| Crystal | Space group | Functional | Electron DOS mass m_de [m0] | Conduction-band effective DOS at 300 K [cm^-3] | gap to the next-higher conduction band [eV] | Effective mass (holes) [m0] | Valence band DOS mass [m0] | Valence-band effective DOS at 300 K [cm^-3] |
|---|---|---|---|---|---|---|---|---|
| monoclinic Na2Rh2TiO6 | C2/m | DFT (r2SCAN) | 6.0 | 3.7e+20 | 0.14 | 4.5 | 4.8 | 2.6e+20 |